Computed values

r²SCAN+rVV10 predicts that Li₄Zn₅Si₃ [P3m1] has a flat-surface solar absorptance of 44 %, a localised surface plasmon Q factor (−ε1/ε2) for 633 nm light of 0.00, a power reflection coefficient at 633 nm of 53 %, a luminous transmittance in daylight (10 nm film) of 16 % and a 633 nm reflectivity contrast between light polarizations of 26 points.

r2SCAN gives YOs2SiC [Cmcm] a flat-surface solar absorptance of 48 %, a localised surface plasmon Q factor (−ε1/ε2) for 532 nm light of 0.00, a power reflection coefficient at 532 nm of 45 %, a luminous transmittance in daylight (10 nm film) of 28 % and a 532 nm reflectivity contrast between light polarizations of 12 points.

r²SCAN+rVV10 gives Sr₃Pd₃GeP₂ [P6̄m2] a flat-surface solar absorptance of 46 %, a localised surface plasmon Q factor (−ε1/ε2) for 633 nm light of 0.28 and a power reflection coefficient at 633 nm of 51 %.

r2SCAN gives Li₃AlGe [R3m] a flat-surface solar absorptance of 49 %, a localised surface plasmon Q factor (−ε1/ε2) for 250 nm light of 1.36, a power reflection coefficient at 250 nm of 69 % and a luminous transmittance in daylight (10 nm film) of 18 %.

r2SCAN gives Pd₄ZnAl₃ [Im3̄m] a flat-surface solar absorptance of 23 %, a localised surface plasmon Q factor (−ε1/ε2) for 633 nm light of 4.02, a power reflection coefficient at 633 nm of 86 %, a luminous transmittance in daylight (10 nm film) of 68 % and a 633 nm reflectivity contrast between light polarizations of 0 points.

r2SCAN gives MgAlGe [P4/nmm] a flat-surface solar absorptance of 33 %, a localised surface plasmon Q factor (−ε1/ε2) for 300 nm light of 1.25, a power reflection coefficient at 300 nm of 73 %, a luminous transmittance in daylight (10 nm film) of 29 %, a 300 nm reflectivity contrast between light polarizations of 1 points and a median-to-maximum ratio of the plasma frequencies along the three principal axes of 1.

r2SCAN gives HfTe3 [C2/m] a flat-surface solar absorptance of 58 %, a localised surface plasmon Q factor (−ε1/ε2) for 633 nm light of 0.00, a power reflection coefficient at 633 nm of 40 % and a luminous transmittance in daylight (10 nm film) of 52 %.

r2SCAN predicts that CaMgGa [P-62m] has a flat-surface solar absorptance of 37 %, a localised surface plasmon Q factor (−ε1/ε2) for 800 nm light of 0.10, a power reflection coefficient at 800 nm of 63 %, a luminous transmittance in daylight (10 nm film) of 25 % and a 800 nm reflectivity contrast between light polarizations of 6 points.

r²SCAN+rVV10 predicts that Y₄HgTe₃ [Cmmm] has a flat-surface solar absorptance of 57 % and a localised surface plasmon Q factor (−ε1/ε2) for 800 nm light of 0.00.

r2SCAN gives NiPS [P2₁3] a flat-surface solar absorptance of 52 %, a luminous transmittance in daylight (200 nm film) of 0.0 %, a power reflection coefficient at 633 nm of 40 %, a localised surface plasmon Q factor (−ε1/ε2) for 633 nm light of 0.00 and a 633 nm reflectivity contrast between light polarizations of 0 points.

r²SCAN+rVV10 gives SrAuZn [Pnma] a flat-surface solar absorptance of 37 %, a localised surface plasmon Q factor (−ε1/ε2) for 633 nm light of 0.16, a power reflection coefficient at 633 nm of 52 %, a luminous transmittance in daylight (10 nm film) of 29 % and a 633 nm reflectivity contrast between light polarizations of 10 points.

r2SCAN predicts that SnSb₂ [P3̄m1] has a flat-surface solar absorptance of 10 %, a localised surface plasmon Q factor (−ε1/ε2) for 300 nm light of 4.74, a power reflection coefficient at 300 nm of 86 %, a luminous transmittance in daylight (10 nm film) of 18 % and a 300 nm reflectivity contrast between light polarizations of 1 points.